DFT results

non-crystalline In–Ga–Zn oxide with [In]:[Ga]:[Zn] = 1:4:1, O atom (bonded to 1 In and 2 Ga at 1.86 to 2.13 Å), defect-free, melt-quenched sample 5
functional: r2SCAN
remark: such values missed their lab check; a learned potential made the glass
electric quadrupole coupling constant C_Q of the O-17 nucleus: 5.28 MHz
η (EFG): 0.63

amorphous oxide of In and Ga in the atomic ratio 1:2, O atom (bonded to 3 In and 1 Ga at 2.11 to 2.19 Å), defect-free, melt-quenched sample 5
functional: HSE06 on r2SCAN geometries
remark: such values missed their lab check; a learned potential made the glass
electric quadrupole coupling constant C_Q of the O-17 nucleus: 2.68 MHz

amorphous oxide of In and Zn in the atomic ratio 1:2, O atom (bonded to 2 In and 2 Zn; 2.76 Å from the defect) at an O vacancy with two H 4.3 Å away (charge 0; as two H on metals; the missing O was bonded to 4 In; the metals nearest to the vacant site are In at 2.2 Å, In at 2.7 Å, In at 2.7 Å, In at 2.9 Å and Zn at 3.0 Å)
functional: LAK on r2SCAN geometries
remark: such values missed their lab check; a learned potential made the glass; includes a lasting rearrangement of the glass
electric quadrupole coupling constant C_Q of the O-17 nucleus: 1.65 MHz

amorphous oxide of In and Ga in the atomic ratio 1:1, O atom (bonded to 2 In and 2 Ga at 1.88 to 2.26 Å), defect-free, melt-quenched sample 8
functional: r2SCAN
remark: such values missed their lab check; a learned potential made the glass
electric quadrupole coupling constant C_Q of the O-17 nucleus: 2.25 MHz
η (EFG): 0.32

amorphous oxide of In and Ga in the atomic ratio 1:5, O atom (bonded to 3 Ga; 2.81 Å from the defect) at interstitial H (charge -1; as a hydroxyl; nearest metals Ga at 2.2 Å, Ga at 2.4 Å, In at 2.7 Å, In at 3.0 Å and Ga at 3.2 Å)
functional: HSE06 on r2SCAN geometries
remark: such values missed their lab check; a learned potential made the glass; metals trap two of the electrons, and in HSE06 such forms are almost never as stable as charge +1; includes a lasting rearrangement of the glass
electric quadrupole coupling constant C_Q of the O-17 nucleus: 7.32 MHz

non-crystalline In–Ga–Zn oxide with [In]:[Ga]:[Zn] = 5:1:6, O atom (bonded to 2 In and 2 Zn; to 1 In and 3 Zn without the defect; 2.60 Å from the defect) at interstitial H (charge -1; as H on metal; nearest metals Zn at 1.7 Å, Zn at 1.9 Å, In at 2.3 Å, Zn at 2.5 Å and Zn at 3.1 Å)
functional: r2SCAN
remark: such values missed their lab check; a learned potential made the glass; usually not the lowest form at this charge; includes a lasting rearrangement of the glass; the sign means little, as η is near 1
electric quadrupole coupling constant C_Q of the O-17 nucleus: -2.10 MHz
η (EFG): 0.95

non-crystalline In–Ga–Zn oxide with [In]:[Ga]:[Zn] = 1:2:1, O atom (bonded to 1 In and 2 Ga; 3.99 Å from the defect) at interstitial H (charge -1; as a hydroxyl; nearest metals Zn at 2.5 Å, Ga at 2.5 Å, Ga at 2.6 Å, Zn at 2.9 Å and Ga at 3.1 Å)
functional: HSE06 on r2SCAN geometries
remark: such values missed their lab check; a learned potential made the glass; it may ionize in a larger cell; metals trap two of the electrons, and in HSE06 such forms are almost never as stable as charge +1; includes a lasting rearrangement of the glass
electric quadrupole coupling constant C_Q of the O-17 nucleus: -5.00 MHz

amorphous oxide of Ga and Zn in the atomic ratio 5:1, O atom (bonded to 2 Ga and 1 Zn; 2.66 Å from the defect) at an O vacancy holding one H (charge -1; as H on metal; the missing O was bonded to 2 Ga and 1 Zn; nearest metals Ga at 1.6 Å, Ga at 1.6 Å, Zn at 2.3 Å, Ga at 2.9 Å and Ga at 3.1 Å)
functional: LAK on r2SCAN geometries
remark: such values missed their lab check; a learned potential made the glass; metals trap two of the electrons
electric quadrupole coupling constant C_Q of the O-17 nucleus: 5.26 MHz

non-crystalline In–Ga–Zn oxide with [In]:[Ga]:[Zn] = 3:2:1, O atom (bonded to 3 In and 1 Ga; 3.97 Å from the defect) at interstitial H (charge -1; as a hydroxyl; nearest metals Ga at 2.3 Å, Zn at 2.6 Å, In at 2.7 Å, Ga at 2.7 Å and Ga at 3.0 Å)
functional: r2SCAN
remark: such values missed their lab check; a learned potential made the glass; it may ionize in a larger cell; metals trap two of the electrons, and in HSE06 such forms are almost never as stable as charge +1
electric quadrupole coupling constant C_Q of the O-17 nucleus: 2.86 MHz
η (EFG): 0.68

amorphous oxide of Ga and Zn in the atomic ratio 1:5, O atom (bonded to 4 Zn; 2.95 Å from the defect) at an O vacancy holding two H (charge +2; as one H on metal and a hydroxyl; the missing O was bonded to 4 Zn; nearest metals Zn at 1.9 Å, Zn at 2.0 Å, Zn at 2.4 Å, Zn at 2.7 Å and Zn at 3.5 Å)
functional: LAK on r2SCAN geometries
remark: such values missed their lab check; a learned potential made the glass; the sign means little, as η is near 1
electric quadrupole coupling constant C_Q of the O-17 nucleus: 1.66 MHz

low-density a-InGaZnO<sub>4</sub> (ρ = 5.53 g/cm³), O atom (of a hydroxyl; neighbours In at 2.09 Å (which has 5 O), In at 2.18 Å (5 O); H at 0.968 Å; 0.97 Å from the defect) at interstitial H (charge +1; as a hydroxyl; nearest metals In at 2.5 Å, In at 2.6 Å, Ga at 2.9 Å, In at 3.2 Å and In at 3.5 Å)
functional: r2SCAN
remark: such values missed their lab check; a learned potential made the glass; the sign means little, as η is near 1
electric quadrupole coupling constant C_Q of the O-17 nucleus: -6.70 MHz
η (EFG): 0.93

non-crystalline In–Ga–Zn oxide with [In]:[Ga]:[Zn] = 5:1:3, O atom (bonded to 3 In and 1 Zn; to 4 In without the defect; 1.46 Å from the defect) at an O vacancy with one H 3.7 Å away (charge +1; as H on metal; the missing O was bonded to 3 In and 1 Zn; the metals nearest to the vacant site are Zn at 1.6 Å, In at 2.1 Å, In at 2.6 Å, Zn at 3.0 Å and In at 3.0 Å)
functional: HSE06 on r2SCAN geometries
remark: such values missed their lab check; a learned potential made the glass; the sign means little, as η is near 1
electric quadrupole coupling constant C_Q of the O-17 nucleus: 3.22 MHz

amorphous oxide of In and Zn in the atomic ratio 1:5, O atom (bonded to 1 In and 3 Zn; 3.43 Å from the defect) at an O vacancy with one H 2.2 Å away (charge -1; as H on metal; the missing O was bonded to 4 Zn; the metals nearest to the vacant site are Zn at 1.6 Å, Zn at 1.6 Å, Zn at 1.9 Å, Zn at 2.3 Å and Zn at 3.4 Å)
functional: HSE06 on r2SCAN geometries
remark: such values missed their lab check; a learned potential made the glass; it may ionize in a larger cell; metals trap two of the electrons, and in HSE06 such forms are almost never as stable as charge +1
electric quadrupole coupling constant C_Q of the O-17 nucleus: 1.73 MHz

non-crystalline In–Ga–Zn oxide with [In]:[Ga]:[Zn] = 2:1:2, O atom (bonded to 3 In; 3.94 Å from the defect) at interstitial H (charge +1; as a hydroxyl; nearest metals Zn at 2.5 Å, In at 2.7 Å, Zn at 2.7 Å, In at 2.8 Å and In at 3.5 Å)
functional: LAK on r2SCAN geometries
remark: such values missed their lab check; a learned potential made the glass; includes a lasting rearrangement of the glass; the sign means little, as η is near 1
electric quadrupole coupling constant C_Q of the O-17 nucleus: -2.64 MHz

amorphous oxide of In and Zn in the atomic ratio 2:1, O atom (bonded to 3 In and 1 Zn at 2.03 to 2.20 Å), defect-free, melt-quenched sample 8
functional: r2SCAN
remark: such values missed their lab check; a learned potential made the glass
electric quadrupole coupling constant C_Q of the O-17 nucleus: -2.61 MHz
η (EFG): 0.56

amorphous oxide of In and Ga in the atomic ratio 3:1, O atom (bonded to 3 In; 2.91 Å from the defect) at an O vacancy holding one H (charge -1; as H on metal; the missing O was bonded to 3 In and 1 Ga; nearest metals Ga at 1.7 Å, In at 1.9 Å, In at 2.4 Å, In at 2.5 Å and In at 3.6 Å)
functional: HSE06 on r2SCAN geometries
remark: such values missed their lab check; a learned potential made the glass; it may ionize in a larger cell; metals trap two of the electrons, and in HSE06 such forms are almost never as stable as charge +1
electric quadrupole coupling constant C_Q of the O-17 nucleus: 4.13 MHz

amorphous-phase In<sub>2</sub>O<sub>3</sub>, O atom (bonded to 4 In; 2.63 Å from the defect) at an O vacancy holding one H (charge +1; as H on metal; the missing O was bonded to 4 In; nearest metals In at 2.3 Å, In at 2.4 Å, In at 2.5 Å, In at 2.6 Å and In at 3.5 Å)
functional: HSE06 on r2SCAN geometries
remark: such values missed their lab check; a learned potential made the glass
electric quadrupole coupling constant C_Q of the O-17 nucleus: -1.70 MHz

non-crystalline In–Ga–Zn oxide with [In]:[Ga]:[Zn] = 1:3:2, O atom (bonded to 2 Ga and 1 Zn; 2.97 Å from the defect) at interstitial H (charge -1; as a hydroxyl; nearest metals Ga at 2.4 Å, Ga at 2.7 Å, Ga at 2.7 Å, Zn at 2.7 Å and Zn at 2.7 Å)
functional: LAK on r2SCAN geometries
remark: such values missed their lab check; a learned potential made the glass; metals trap two of the electrons, and in HSE06 such forms are almost never as stable as charge +1; includes a lasting rearrangement of the glass
electric quadrupole coupling constant C_Q of the O-17 nucleus: 5.05 MHz

amorphous In-Ga-Zn oxide (In:Ga:Zn = 3:1:1), O atom (bonded to 4 In; 3.27 Å from the defect) at interstitial H (charge -1; as H on metal; nearest metals In at 1.8 Å, In at 2.2 Å, In at 2.8 Å, Ga at 3.6 Å and In at 3.6 Å)
functional: HSE06 on r2SCAN geometries
remark: such values missed their lab check; a learned potential made the glass; the structure isn't a minimum in HSE06; usually not the lowest form at this charge; includes a lasting rearrangement of the glass
electric quadrupole coupling constant C_Q of the O-17 nucleus: -2.22 MHz

amorphous oxide of In and Ga in the atomic ratio 2:1, O atom (bonded to 2 In and 2 Ga at 2.11 to 2.21 Å), defect-free, melt-quenched sample 6
functional: r2SCAN
remark: such values missed their lab check; a learned potential made the glass
electric quadrupole coupling constant C_Q of the O-17 nucleus: -2.77 MHz
η (EFG): 0.83

non-crystalline In–Ga–Zn oxide with [In]:[Ga]:[Zn] = 1:1:4, O atom (bonded to 1 In and 3 Zn; 3.11 Å from the defect) at interstitial H (charge -1; as H on metal; nearest metals Zn at 1.6 Å, Ga at 2.2 Å, Ga at 2.6 Å, Ga at 3.0 Å and Zn at 3.1 Å)
functional: LAK on r2SCAN geometries
remark: such values missed their lab check; a learned potential made the glass; usually not the lowest form at this charge; includes a lasting rearrangement of the glass
electric quadrupole coupling constant C_Q of the O-17 nucleus: -3.45 MHz

amorphous oxide of In and Zn in the atomic ratio 5:1, O atom (bonded to 4 In; 3.23 Å from the defect) at interstitial H (charge +1; as a hydroxyl; nearest metals In at 2.6 Å, In at 2.8 Å, In at 2.9 Å, In at 2.9 Å and In at 3.1 Å)
functional: LAK on r2SCAN geometries
remark: such values missed their lab check; a learned potential made the glass
electric quadrupole coupling constant C_Q of the O-17 nucleus: 1.84 MHz

amorphous oxide of Ga and Zn in the atomic ratio 1:2, O atom (bonded to 2 Ga and 2 Zn; 2.74 Å from the defect) at an O vacancy (charge 0; the missing O was bonded to 1 Ga and 3 Zn; nearest metals Ga at 1.4 Å, Zn at 1.6 Å, Zn at 2.2 Å, Zn at 2.3 Å and Zn at 3.2 Å)
functional: LAK on r2SCAN geometries
remark: such values missed their lab check; a learned potential made the glass
electric quadrupole coupling constant C_Q of the O-17 nucleus: -3.28 MHz

amorphous In-Ga-Zn oxide (In:Ga:Zn = 2:3:1), O atom (bonded to 2 In and 1 Ga; to 3 In and 1 Ga without the defect; 3.43 Å from the defect) at interstitial H (charge -1; as a hydroxyl; nearest metals In at 2.6 Å, Ga at 2.6 Å, In at 2.7 Å, Ga at 2.8 Å and In at 2.8 Å)
functional: r2SCAN
remark: such values missed their lab check; a learned potential made the glass; metals trap two of the electrons, and in HSE06 such forms are almost never as stable as charge +1; includes a lasting rearrangement of the glass
electric quadrupole coupling constant C_Q of the O-17 nucleus: 5.21 MHz
η (EFG): 0.55

amorphous In-Ga-Zn oxide (In:Ga:Zn = 10:1:1), O atom (bonded to 4 In at 2.09 to 2.28 Å), defect-free, quenched sample 7
functional: r2SCAN
remark: such values missed their lab check; a learned potential made the glass
electric quadrupole coupling constant C_Q of the O-17 nucleus: 2.32 MHz
η (EFG): 0.19

amorphous-phase Ga<sub>2</sub>O<sub>3</sub>, O atom (bonded to 3 Ga; 2.79 Å from the defect) at interstitial H (charge +1; as a hydroxyl; nearest metals Ga at 2.5 Å, Ga at 2.5 Å, Ga at 2.8 Å, Ga at 2.9 Å and Ga at 3.2 Å)
functional: r2SCAN
remark: such values missed their lab check; a learned potential made the glass; includes a lasting rearrangement of the glass
electric quadrupole coupling constant C_Q of the O-17 nucleus: 4.86 MHz
η (EFG): 0.27

amorphous oxide of In and Zn in the atomic ratio 1:3, O atom (bonded to 2 In and 2 Zn; to 1 In and 2 Zn without the defect; 3.76 Å from the defect) at an O vacancy (charge 0; the missing O was bonded to 4 Zn; nearest metals Zn at 1.2 Å, Zn at 1.5 Å, Zn at 2.6 Å, Zn at 3.0 Å and Zn at 3.0 Å)
functional: LAK on r2SCAN geometries
remark: such values missed their lab check; a learned potential made the glass; it may ionize in a larger cell; includes a lasting rearrangement of the glass
electric quadrupole coupling constant C_Q of the O-17 nucleus: -0.89 MHz

non-crystalline In–Ga–Zn oxide with [In]:[Ga]:[Zn] = 2:1:3, O atom (bonded to 4 Zn; 2.89 Å from the defect) at an O vacancy holding two H (charge 0; as two H on metals; the missing O was bonded to 1 Ga and 3 Zn; nearest metals Zn at 1.9 Å, Zn at 2.0 Å, Zn at 2.5 Å, Ga at 3.2 Å and Zn at 3.3 Å)
functional: LAK on r2SCAN geometries
remark: such values missed their lab check; a learned potential made the glass
electric quadrupole coupling constant C_Q of the O-17 nucleus: 2.87 MHz